DFT results

r2SCAN run on amorphous InGaZnO4, O atom (bonded to 2 In, 1 Ga and 1 Zn; 3.39 Å from the defect) at interstitial H (charge -1; as a hydroxyl; nearest metals Zn at 2.5 Å, Ga at 2.6 Å, Ga at 2.6 Å, Zn at 2.7 Å and In at 3.0 Å) (remark: not checked against measurements; a learned potential made the glass; it may ionize in a larger cell; metals trap two of the electrons, and in HSE06 such forms are almost never as stable as charge +1; includes a lasting rearrangement of the glass; without the cell's charged background, about 0.2 eV higher per unit of positive charge; with the core hole its sign may differ) finished: initial-state oxygen 1s core-electron binding energy minus its mean value in the film without defects = 0.25 eV, initial-state contribution to the O 1s binding energy shift, referenced to the same atom with no defect present = 0.05 eV
optB88-vdW//rev-vdW-DF2 run on the reaction Al(CH3CH(CH3)O)(C2H5)2* → Al(CH3CH(CH3)O)(C2H5)* + C2H5* on Al-terminated γ-TiAl(110) (remark: the same calculation in rev-vdW-DF2 missed its lab check) finished: activation barrier relative to the adsorbed reactant = 0.04 eV, E_TS − E(gas-phase reactant) = -2.06 eV
HSE06 run on Zn on Sn's site in free-standing monolayer 1T-SnSe2 (remark: such sites, shapes and spins missed their lab check) finished: μ_spin, net, at charge -1 = 1 Bohr magnetons, separation between the Zn atom and its closest neighbour, Se, for q = -1 = 2.62 Å, Bader charge of the Zn atom in charge state -1 = 0.87 e, μ_spin, net, at charge -2 = 0.0 Bohr magnetons, separation between the Zn atom and its closest neighbour, Se, for q = -2 = 2.71 Å, Bader charge of the Zn atom in charge state -2 = 0.93 e
LAK on r2SCAN geometries run on amorphous In-Ga-O with In:Ga = 1:1, Ga atom (bonded to 4 O; 3.02 Å from the defect) at interstitial H (charge -1; as H on metal; nearest metals Ga at 1.6 Å, In at 1.9 Å, Ga at 2.7 Å, In at 2.9 Å and Ga at 3.0 Å) (remark: such values missed their lab check; a learned potential made the glass; usually not the lowest form at this charge) finished: ⁷¹Ga quadrupole coupling C_Q (eQV_zz/h) = -20.9 MHz
ωB97M-V//ωB97X-D3(BJ) run on the gas-phase dissociative ionization e⁻ + FeCp(SiH3)(CO) → FeCp(CO)⁺ + SiH3 + 2 e⁻ (remark: not checked against measurements; a ground state's spin is unsure) finished: minimum energy thermochemically required for the reaction at 0 K = 8.97 eV
LAK + Landauer transport run on Σ9 (111)/(-1-15)[1-10] asymmetric tilt grain boundary in rock-salt TiN (remark: the same calculation in r2SCAN missed its lab check on pure metals' clean boundaries; a lower structure may exist) finished: resistance-area product = 1.73 fΩ m², average reflection probability R for electrons incident from the (111) grain = 70.1 %, average reflection probability R for electrons incident from the (-1-15) grain = 66.7 %, Landauer conductance per unit area = 0.3946 ×10¹⁵ S/m²
optB88-vdW on rev-vdW-DF2 geometries run on pristine Cu(111), ordered monolayer of the phosphonic acid C11H23O3P (R-PO(OH)2 → RPO3H* + ½ H2, R = undec-10-enyl), 5.21 molecules per nm², 2 per cell (remark: not checked against measurements) finished: SAM formation energy per molecule vs the unfunctionalized surface and gas-phase precursor (negative if exothermic) = -2.61 eV
PBEsol run on nickel disilicide (space group Fm-3m), randomly distributed N interstitials, 5.8 per 100 lattice sites (remark: not fully relaxed) finished: RMS atomic displacement from lattice sites = 0.23 Å, largest principal strain against the perfect crystal at equal volume (in any cell, uncertain by up to 2 points) = 1.9 %, average interstitial–Si coordination number = 2.3, average interstitial–Ni coordination number = 1